Simulation summary

compound, space group, system, functional, remark, a_iso(¹⁰⁷Ag) [MHz], ¹⁰⁷Ag dipolar hyperfine coupling T (A∥ = a_iso + 2T) [MHz]
zinc-blende GaAs, F-43m, "Ag on Ga's site, charge -1, spin 1/2, about C1 symmetry, nucleus: Ag with 4 As at 2.51 to 2.55 Å, part of the defect, 2.55 Å from the atom with the most spin", r²SCAN on HSE06 geometries, "transition-metal guests' couplings missed their lab check; sensitive to the k-mesh; the orbital term is left out, and may be large", 22.0, -10.3